First-principles data

bare Ru(0001) surface, reaction [CH3O3S]* + Hf(NMe2)4 → NMe2* + [CH3O3S]Hf(NMe2)3* (Hf(NMe2)4 = tetrakis(dimethylamido)hafnium) at a full inhibitor layer of methanesulfonic acid (bound by MeSO3H → CH3SO3* + ½ H2; 5.7 per nm²), less one molecule per cell,, 1.57 nm² supercell, gas pressure 10 Pa by transition-state theory on rev-vdW-DF2//r2SCAN+rVV10 (remark: not checked against measurements; with estimated vibrations) -> log10 of the surface reaction rate constant relative to the adsorbed state, k in s⁻¹, T = 250 °C -9.2
bare TiN(100), reaction MoCl5 → MoCl4* + Cl* at a full inhibitor layer of butanal (bound by butanal → C4H7O* + ½ H2; 5.6 per nm²), less one molecule per cell,, 1.78 nm² cell, gas at 10 Pa by transition-state theory on rev-vdW-DF2//r2SCAN+rVV10 (remark: not checked against measurements; from a constrained structure, not a true saddle; its electronic state is in doubt; the adsorbed precursor is ionized, so this holds only at about one per cell; with estimated vibrations) -> log10 of the surface reaction rate constant relative to the adsorbed state, k in s⁻¹, T = 400 °C 5.8
OH-terminated amorphous Al₂O₃ (7.2 OH nm⁻²), reaction MoCl5 → MoCl4* + Cl* at a full inhibitor layer of ethanol (bound by EtOH + OH* → C2H5O* + H2O; 5.4 per nm²), 1.11 nm² supercell, gas pressure 10 Pa by transition-state theory on HSE06-D3(BJ)//r2SCAN+rVV10 (remark: not checked against measurements; from a constrained structure, not a true saddle; one patch of a glass that a learned potential made; the slab has a lower form; the top may be a constrained point on the way into the layer; with estimated vibrations) -> log10 of the surface reaction rate constant relative to the adsorbed state, k in s⁻¹, T = 400 °C 5.6
OH-terminated amorphous HfO₂ (6.7 OH nm⁻²), reaction O-H* + HfCp2Me2 → O-Hf(C5H5)Me2* + CpH (HfCp2Me2 = bis(cyclopentadienyl)dimethylhafnium) at a full inhibitor layer of trimethoxy(propyl)silane (bound by Si(nPr)(OMe)3 + H* → SiC5H13O2* + CH4O; 2.5 per nm²), 1.19 nm² supercell, gas pressure 10 Pa by transition-state theory on rev-vdW-DF2//r2SCAN+rVV10 (remark: not checked against measurements; from a constrained structure, not a true saddle; one patch of a glass that a learned potential made; other bonds change too; with estimated vibrations) -> log10 of the surface reaction rate constant relative to the adsorbed state, k in s⁻¹, T = 250 °C -27.8